Mo(C6H6)2 adsorbed on α-cristobalite SiO2(101) with 4.9 single silanols per nm², coverage 0.61 per nm², intact
functional: r2SCAN+rVV10
sum of the net atomic Bader charges over the adsorbate: 0.07 e
adsorbate-induced shift of the vacuum level: -0.50 eV

CF$_2$ at the mono-Cl-terminated Si(111) surface, one Cl per topmost Si, undissociated, 0.87 molecules/nm²
functional: r2SCAN+rVV10
remark: at best metastable, as a reacted form is lower in r2SCAN+rVV10
sum of the net atomic Bader charges over the adsorbate: -0.01 e
adsorbate-induced shift of the vacuum level: 0.05 eV

Ru(0001) with adsorbed CH$_3$NHCCH$_2$
functional: rev-vdW-DF2
Bader net charge Q$_{ads}$: -0.29 e
adsorbate-induced work function change, one adsorbate per 1.02 nm²: -0.99 eV
top harmonic vibrational frequency of the adsorbed species: 3346 cm⁻¹

RhO(MeCp) adsorbed on Rh(111)
functional: rev-vdW-DF2
Bader net charge Q$_{ads}$: -0.26 e
adsorbate-induced work function change, one adsorbate per 1.01 nm²: -1.24 eV
top harmonic vibrational frequency of the adsorbed species: 3151 cm⁻¹

single Mo atom adsorbed on Mo(110) with 10.7 preadsorbed F atoms per nm², periodic surface cell of 1.12 square nanometres
functional: rev-vdW-DF2
remark: the layer rearranges into a higher form than its reference, and a lower one may exist; the layer has a lower arrangement that the search missed
Bader net charge Q$_{ads}$: 0.04 e
adsorption-induced work function change: -0.16 eV
top harmonic vibrational frequency of the adsorbed species: 240 cm⁻¹

CH adsorbed on Ir(111) precovered with 7.8 O per nm², 1.03 nm² cell
functional: rev-vdW-DF2
Bader net charge Q$_{ads}$: -0.22 e
adsorption-induced work function change: -0.23 eV
top harmonic vibrational frequency of the adsorbed species: 3031 cm⁻¹

Hf(OiPr)4 adsorbed on 4H-SiC(0001), with one OH on each top Si atom, undissociated, 0.56 molecules/nm²
functional: r2SCAN+rVV10
remark: an idealized termination
sum of the net atomic Bader charges over the adsorbate: 0.10 e
adsorbate-induced shift of the vacuum level: -0.18 eV

SiH$_4$ bound to hydroxylated monoclinic HfO$_2$($\bar{1}$11), areal OH densities: terminal 2.3/nm², bridging 2.3/nm², undissociated, 0.76 molecules/nm²
functional: r2SCAN+rVV10
sum of the net atomic Bader charges over the adsorbate: 0.19 e
adsorbate-induced shift of the vacuum level: 0.12 eV

SiCl$_2$N(CH$_3$)$_2$(ads) on TiSi$_2$(021) (C49 structure, Si termination, a < c < b)
functional: rev-vdW-DF2
Bader net charge Q$_{ads}$: -0.64 e
adsorbate-induced work function change, one adsorbate per 1.36 nm²: -0.36 eV
top harmonic vibrational frequency of the adsorbed species: 3032 cm⁻¹